DFT results

r²SCAN+rVV10 predicts that an O atom (in ClMoO2; bonded to Mo, and to Zn of the surface) of reacted MoO2Cl2 (split into ClMoO2 (on F, O and Zn) and Cl (on Zn)) on fluorinated wurtzite ZnO(10-10), with 11.9 F per nm² (coverage 0.75 per nm²) (remark: the surface is metastable, as it has a lower form; other products may be lower) has a r(O-Mo) of 1.74 Å, a bond length between adsorbate O and surface Zn of 1.99 Å and a z − z(top heavy atom of the adsorbate-free surface) of 0.0 Å.

r²SCAN+rVV10 gives a surface O atom (bonded to Mo of the adsorbate; 1.6 Å above the adsorbate-free surface's top heavy atom) beside reacted MoF6 (turned into F6MoO (with O from the slab, on Al)) on F/a-Al₂O₃ at 7.2 F atoms nm⁻² (areal coverage of 0.90 per square nanometer) (remark: one small patch, and a learned potential made the glass; the surface is metastable, as it has a lower form; other products may be lower) an O–Mo bond length to the adsorbate of 1.64 Å.

r²SCAN+rVV10 gives an O atom (bonded to Mo) of intact adsorbed MoOCl4 on hydroxyl-covered monoclinic HfO₂(1̄11) with OH densities of 2.3 nm⁻² (terminal) and 2.3 nm⁻² (bridging) (areal coverage of 0.76 per square nanometer) (remark: partly dissociated, with a bond stretched by over 18%; a bond of the surface opens) a r(O-Mo) of 1.67 Å and a z − z(top heavy atom of the adsorbate-free surface) of 1.1 Å.

r²SCAN+rVV10 predicts that an O atom (in MoO2; bonded to Mo, and to Cu of the surface) of the adsorbed product of the step MoO2Cl* → MoO2* + Cl* (earlier: MoO2Cl2 dissociates at its bond to Cl) on clean Cu(111) (areal coverage of 1.14 per square nanometer) (remark: the product may have lower forms) has a r(O-Mo) of 1.77 Å, a bond length between adsorbate O and surface Cu of 2.03 Å and a z − z(top heavy atom of the adsorbate-free surface) of 2.1 Å.

r²SCAN+rVV10 gives an O atom (in Cl3MoO; bonded to Mo) of the adsorbed product of the step O-H* + MoOCl4 → O-MoOCl3* + HCl on OH-terminated α-cristobalite SiO₂(101) bearing 4.9 single Si–OH groups per square nanometer (areal coverage of 0.61 per square nanometer) (remark: the product may have lower forms) a r(O-Mo) of 1.65 Å and a z − z(top heavy atom of the adsorbate-free surface) of 2.9 Å.

r²SCAN+rVV10 gives an O atom (in MoO2; bonded to Mo) of the adsorbed product of the step MoO2Cl* → MoO2* + Cl* (earlier: MoO2Cl2 dissociates at its bond to Cl) on clean anatase TiO₂(101) (areal coverage of 0.86 per square nanometer) (remark: the product may have lower forms) a r(O-Mo) of 1.67 Å and a z − z(top heavy atom of the adsorbate-free surface) of 2.9 Å.